1. Rb₂LiHoF₆ [Fm3̄m, no. 225]: SevenNet-l3i5 (machine-learned potential) enthalpy of formation -3.40 eV per atom